Computed values

SrScAlTeSe₃ [Aem2] / r²SCAN (remark: doubtful) / electron band mass 0.87 m_e
Sr₃CaSO₃ [Amm2] / r2SCAN+D3(BJ)-ATM (remark: doubtful) / electron band mass 0.48 m_e
CsKNa₂Te₂ [P4mm] / mBEEF / electron band mass 0.28 m_e
La₈Se₃S₉ [Pm] / r²SCAN / electron band mass 0.49 m_e
LuAgOSe [P4/nmm] / GGA-PBEsol / electron band mass 0.15 m_e
CsRbS [R3̄m] / GGA-PBEsol / electron band mass 0.34 m_e
Al6As5Sb [C222] / r²SCAN (remark: doubtful) / electron band mass 0.25 m_e
KY2NbO6 [C2/m] / r2SCAN+rVV10+SOC (remark: doubtful) / electron band mass 3.54 m_e
CaLaAsTe [R3m] / r²SCAN / electron band mass 0.37 m_e
Ag2HgSiTeSe3 [Pmn21] / r²SCAN (remark: doubtful: the gap is so narrow that the bands may be inverted) / electron band mass 0.08 m_e
K₂TlCl₃ [Immm] / r²SCAN (remark: doubtful) / electron band mass 1.09 m_e
CsScSe₂ [C2/c] / r2SCAN+D3(BJ)-ATM / electron band mass 1.54 m_e